{"formula": "ScOs2", "sg": "P63/mmc", "xc": "r2SCAN meta-GGA", "field gradient Vzz (Sc) [×10²¹ V/m²]": -0.12, "field gradient's asymmetry (Sc)": 0.00, "quadrupole coupling size (Sc) [MHz]": 0.660, "highest NQR line (Sc) [MHz]": 0.141}